Computed values

| Formula | Symmetry | measured | Theory | Result |
|---|---|---|---|---|
| Mg8Pt2Ag | C2/m, no. 12 | - | r2SCAN | cell volume per atom 20.3 Å³ per atom |
| YInGa2 | P4/mmm | - | r2SCAN | cell volume per atom 21.0 Å³ per atom |
| MgO | P63/mmc | MgO (rocksalt, Fm-3m): band gap = 7.67 eV (direct) | HSE06 | calculated band gap 6.02 eV |
| Y3PdCu2 | P4/mmm, no. 123 | - | r2SCAN | CIELAB lightness L* 72; a* 4; CIE b* 17; C* 17 |
| Tl3PuSb2Te6 | C2/m | - | r²SCAN+rVV10 | electron occupation of the 6s subshell per thallium atom 1.9; occupied Tl 6s band center relative to the valence band maximum -5.02 eV; electron occupation of the 6p subshell per thallium atom 1.1; electron occupation of the 6d subshell per plutonium atom 2.1; electron occupation of the 5f subshell per plutonium atom 5.4; occupied Pu 5f band center relative to the valence band maximum -0.89 eV |
| SrCuMg30O32 | P4/mmm | - | r²SCAN+U | Sr-site Vzz 0.53 ×10²¹ V/m²; quadrupole asymmetry parameter for strontium 0.00; Sr quadrupolar coupling constant CQ (absolute value) 3.88 MHz; highest-frequency Sr NQR line 0.646 MHz; Cu-site Vzz -24.5 ×10²¹ V/m²; quadrupole asymmetry parameter for copper 0.00 |
| ZnInAsSe | R3m, no. 160 | - | r²SCAN+rVV10 | average Bader charge of Zn 0.77 e; average Bader charge of In 0.90 e; average Bader charge of As -0.83 e; average Bader charge of Se -0.84 e |
| InGa2MoO6 | C2/c, no. 15 | - | HSE06 | largest unsigned sphere-projected magnetic moment among molybdenum sites 1.76 Bohr magnetons |
| V5Zn | C2/m | - | r2SCAN | DOS(EF) 0.87 per eV per atom |
| K3AuBr2 | I4/mmm | - | r²SCAN+rVV10 shifted to the HSE06 gap | static refractive index n(0) 1.82; electronic dielectric constant 3.31; refractive index at 589 nm 1.90; long-wavelength refractive-index anisotropy 0.025; double refraction for 589 nm light 0.047; reciprocal dispersive power 13 |
| Sc5MgZn4 | P4/mmm, no. 123 | - | r2SCAN | bulk resistivity times mean free path along the axis where the product is largest 18.8 ×10⁻¹⁶ Ω m² |
| SrLaPt | P4/mmm, no. 123 | - | r2SCAN | average Bader charge of Sr 1.10 e; average Bader charge of La 0.97 e; average Bader charge of Pt -2.07 e |